Simulation summary

1. Cr3C2(131) [Cmcm, orthorhombic]: r²SCAN surface energy γ 2.30 J/m²
2. ZnMoN2 [P63mc, hexagonal], point defect Mg_i: r²SCAN (remark: with the framework broken) binding energy of a single interstitial Mg atom -3.44 eV
3. Sm2GeB2O8 [Pbcn, orthorhombic]: HSE (remark: 4f levels left out) theoretical lowest direct bandgap 6.66 eV
4. Co2BeSi [P4/mmm, tetragonal]: r²SCAN shear modulus of elasticity 128 GPa, tensile modulus 325 GPa
5. V2In [P4/nmm, tetragonal]: r²SCAN volume 16.9 Å³/atom
6. Ga2TeS2 [I41md, tetragonal]: r²SCAN r2SCAN-calculated ε_inf 6.01
7. ZrNbSb [Pnma], (001) surface: r²SCAN E_vac − EF 4.03 eV
8. CaIn2Se4 [Fddd, orthorhombic]: the study of doping limits (r2SCAN+rVV10, against HSE06's band edges) p-type dopability limit above the valence band edge 0.25 eV, n-type pinning energy below the CBM 0.44 eV
9. K3GdI6 [C2, monoclinic]: r2SCAN+U, at the ground state's structure Ce(III) 5d level depth below EC (est.) 0.73 eV
10. Zr3Ta2Ga3 [P63/mcm]: r²SCAN net spin moment 0.00 Bohr magnetons per atom
11. PrMg3Ru [P21/m, monoclinic], spin-unpolarized: r²SCAN volume 23.0 Å³/atom
12. Zr2Ni7 [C2/m], (26-1) surface, no spin: r²SCAN E_vac − EF 4.05 eV
13. ScPdPt6 [P4/mmm], (113) surface: r²SCAN surface energy γ 1.82 J/m²
14. V3C [Cmcm, orthorhombic]: r²SCAN volume 10.7 Å³/atom
15. Sc2SnO5 [C2/c]: r²SCAN formation enthalpy -2.92 eV/atom
16. CaSiF6 [R-3, rhombohedral]: HSE net spin moment 0.00 Bohr magnetons per atom
17. SrRhSn4 [Cmcm, orthorhombic]: r2SCAN+rVV10 density ρ 7.46 g/cc, ΔE vs. competing phases 26 meV/atom, cohesion energy 4.07 eV/atom, DOS(EF) 0.40 per eV per atom
18. W15Mo16Fe [F-43m, cubic]: GGA-PBEsol formation enthalpy 0.02 eV/atom
19. Cu2SiS3 [Cmc21, orthorhombic]: r²SCAN net spin moment 0.00 Bohr magnetons per atom
20. manganosite (MnO), (100) facet: r²SCAN CO adsorption energy using the regularized-restored SCAN (r²SCAN) functional -0.32 eV, H2O adsorption energy using the regularized-restored SCAN (r²SCAN) functional -0.54 eV, adsorption energy of CO relative to that of H2O at the r²SCAN level 0.22 eV
21. ZnP [Pbca, orthorhombic]: G0W0@r2SCAN one-shot GW band gap 1.38 eV
22. Ba24Sr7YbO32 [R3m]: r2SCAN0 volume 20.1 Å³/atom
23. Li2HgSnTe4 [I-42m, tetragonal]: HSE06+D3 net spin moment 0.00 Bohr magnetons per atom
24. HfVO4 [P2/c]: r²SCAN (remark: the magnetic order is undecided) largest atom-resolved magnetic moment 0.76 Bohr magnetons, magnetic polarization J 0.00 T, E(lowest non-FM order) − E(FM) -1 meV per magnetic atom